compound & symmetry & functional & result \\
\hline
Li6CuB4O10 & P-1 & r2SCAN+U & Cu 3d PDOS per atom integrated over occupied states 9.2; occupied Cu 3d band center relative to the valence band maximum -3.35 eV; B 2p PDOS per atom integrated over occupied states 1.1; occupied B 2p band center relative to the valence band maximum -5.04 eV; O 2p PDOS per atom integrated over occupied states 5.1; occupied O 2p band center relative to the valence band maximum -3.28 eV \\
Ag$_2$Al$_4$Zn$_3$ & P3m1, #156 & DFT-r2SCAN & R at λ = 450 nm 91 %; R at λ = 550 nm 91 %; R at λ = 633 nm 90 %; R at λ = 650 nm 90 % \\
HfPt$_8$Rh$_2$ & C2/m, #12 & DFT-r2SCAN & magnetic moment per atom 0.2 Bohr magnetons per atom \\
Bi$_6$Ca$_2$In & C2/m, #12 & r2SCAN+rVV10 & resistivity–mean free path product along the worst axis 43.3 ×10⁻¹⁶ Ω m² \\
V4CNS2 & P-3m1 & DFT-r2SCAN & highest nuclear quadrupole resonance frequency of sulfur 2.41 MHz \\
Cu5ZnAl2 & I4/mmm & DFT-r2SCAN & wavelength of the dip in R(λ) 570 nm; reflectance at the local minimum of the reflection spectrum 45 % \\
Cs2TlCaCl5 & P4/mmm & r2SCAN+rVV10 & main component V$_{zz}$ of the EFG tensor at Ca 1.21 ×10²¹ V/m²; η of the EFG at Ca 0.00; Ca quadrupolar coupling magnitude 1.19 MHz; highest nuclear quadrupole resonance frequency of calcium 0.255 MHz \\
KRuAsO6 & P312 & DFT-r2SCAN & K 3p PDOS per atom integrated over occupied states 6.0; occupied K 3p band center relative to the valence band maximum -11.76 eV; Ru 4d PDOS per atom integrated over occupied states 5.5; occupied Ru 4d band center relative to the valence band maximum -4.74 eV; As 4s PDOS per atom integrated over occupied states 0.7; occupied As 4s band center relative to the valence band maximum -9.62 eV \\
CsInO$_7$P$_2$ & P2$_1$/c, #14 & DFT-r2SCAN & P–O nearest-neighbor distance 1.50 Å; In–O nearest-neighbor distance 2.12 Å; Cs–O nearest-neighbor distance 3.01 Å \\
Mo$_{14}$VZr & Cmmm, #65 & DFT-r2SCAN & E$_f$ 0.0 eV atom⁻¹ \\
FeOsZn & P4/nmm, #129 & DFT-r2SCAN & volume per atom 13 Å^3/atom \\
CuIn$_2$S$_2$Se$_2$ & C2, #5 & r2SCAN+rVV10 & normalized first moment of the occupied Se 4p projected density of states about E$_F$ -2.51 eV; S 3p PDOS per atom integrated over occupied states 4.7; normalized first moment of the occupied S 3p projected density of states about E$_F$ -2.73 eV \\
Ca$_3$Sn$_2$Zn$_4$ & C2/m, #12 & DFT-r2SCAN & Im ε$_{inter}$ at ħω = 3 eV 9.2; Im ε$_{inter}$ at ħω = 5 eV 5.5 \\
CsNa2P & Pmmn & r2SCAN+rVV10 & theoretical E$_g$^dir 0.82 eV \\
Cs2AgCrI6 & Fm-3m & r2SCAN+U+rVV10 & main component V$_{zz}$ of the EFG tensor at Cs -0.079 ×10²¹ V/m²; η of the EFG at Cs 0.00; Cs quadrupolar coupling magnitude 0.0066 MHz; highest nuclear quadrupole resonance frequency of cesium 0.0014 MHz; main component V$_{zz}$ of the EFG tensor at Ag -0.072 ×10²¹ V/m²; η of the EFG at Ag 0.00 \\
As$_{12}$Nd$_5$Ni$_{16}$Zr$_3$ & P$\bar{6}$2m, #189 & DFT-r2SCAN & main component V$_{zz}$ of the EFG tensor at Zr -4.39 ×10²¹ V/m²; η of the EFG at Zr 0.29; Zr quadrupolar coupling magnitude 18.7 MHz; highest nuclear quadrupole resonance frequency of zirconium 5.52 MHz \\
Bi$_6$NiRh & C2/m, #12 & r2SCAN+rVV10 & Ni–Bi nearest-neighbor distance 2.64 Å; Rh–Bi nearest-neighbor distance 2.70 Å \\
K6TlF12 & R-3 & DFT-r2SCAN & N$_v$ at 300 K 1.9e+21 cm^-3; VB1–VB2 splitting in the spin channel of the VBM 0.00 eV; separation of the valence-band edges of the two spin channels 0.01 eV \\
Ti2Rh3Pt3 & Pmmm & DFT-r2SCAN & bare Drude plasma energy 4.92 eV; unscreened plasma energy (minimum over polarisation directions) 4.54 eV; energy of the lowest-lying plasmon 21.57 eV; solar energy absorption of an opaque layer 37 %; visible transmittance T$_{vis}$ at a film thickness of 10 nm 8 %; spectral width of the indefinite-permittivity range 0.00 eV \\
LaO$_3$Yb perovskite & - & r2SCAN shifted to the HSE06 gap & photon energy at which the direct absorption coefficient reaches 1 μm⁻¹ 5.18 eV; theoretical energy difference ΔE (absorption onset minus band gap) 0.19 eV; photon energy at which the direct absorption coefficient reaches 10 μm⁻¹ 5.29 eV; linear absorption coefficient (direct transitions, 589 nm) 0.00 per μm; ideal solar cell efficiency for a 0.5 μm thick absorber with direct absorption only 0.0 % \\
AuFePt$_4$ & P4/mmm, #123 & DFT-r2SCAN & DOS at E$_F$ 0.60 per eV per atom \\
CaMoO$_4$ & C2/m, #12 & DFT-r2SCAN & Bader partial charge averaged over Ca sites 1.66 e; Bader partial charge averaged over Mo sites 2.73 e; Bader partial charge averaged over O sites -1.10 e \\
ScIn2VO6 & R3 & DFT-HSE06 & theoretical E$_g$^dir 2.65 eV \\
Cu$_2$KP$_2$Th & P$\bar{3}$m1, #164 & DFT-r2SCAN & Bader partial charge averaged over K sites 0.77 e; Bader partial charge averaged over Th sites 1.86 e; Bader partial charge averaged over Cu sites -0.09 e; Bader partial charge averaged over P sites -1.22 e \\